Computed values

Crystal  Case  Method  Remark  Result
In-Zn-O in the amorphous phase (In:Zn at. ratio 1:5)  Zn atom (bonded to 4 O; to 5 O without the defect; 2.46 Å from the defect) at an O vacancy (charge +2; the missing O was bonded to 4 Zn; nearest metals Zn at 2.0 Å, Zn at 2.1 Å, Zn at 2.3 Å, Zn at 2.5 Å and Zn at 3.3 Å)  r²SCAN  such values missed their lab check; a learned potential made the glass; includes a lasting rearrangement of the glass  C_Q (e²qQ/h) of ⁶⁷Zn 41.0 MHz; asymmetry ηQ of the quadrupole coupling tensor 0.10
Ga-Zn-O in the amorphous phase (Ga:Zn at. ratio 1:5)  Zn atom (with a share of the trapped electrons; neighbours O at 1.94, 2.01 and 2.22 Å; nearest metal Zn at 2.32 Å; 2.02 Å from the defect) at an O vacancy holding one H (charge -1; as H on metal; the missing O was bonded to 5 Zn; nearest metals Zn at 2.0 Å, Zn at 2.0 Å, Zn at 2.2 Å, Zn at 2.4 Å and Zn at 2.5 Å)  r²SCAN  such values missed their lab check; a learned potential made the glass; it may ionize in a larger cell; metals trap two of the electrons, and in HSE06 such forms are almost never as stable as charge +1  C_Q (e²qQ/h) of ⁶⁷Zn 24.9 MHz; asymmetry ηQ of the quadrupole coupling tensor 0.66
Ga-Zn-O in the amorphous phase (Ga:Zn at. ratio 1:2)  Zn atom (bonded to 5 O at 1.97 to 2.30 Å), defect-free, quenched sample 5  HSE06 on r²SCAN geometries  such values missed their lab check; a learned potential made the glass  C_Q (e²qQ/h) of ⁶⁷Zn -15.6 MHz
amorphous In-Zn oxide (In:Zn = 1:2)  Zn atom (neighbours O at 1.89, 2.01, 2.02 and 2.03 Å; nearest metal Zn at 2.72 Å; 2.65 Å from the defect) at an O vacancy (charge +2; the missing O was bonded to 1 In and 3 Zn; nearest metals Zn at 1.9 Å, Zn at 2.3 Å, In at 2.3 Å, Zn at 2.6 Å and Zn at 2.9 Å)  r²SCAN  such values missed their lab check; a learned potential made the glass  C_Q (e²qQ/h) of ⁶⁷Zn 32.0 MHz; asymmetry ηQ of the quadrupole coupling tensor 0.45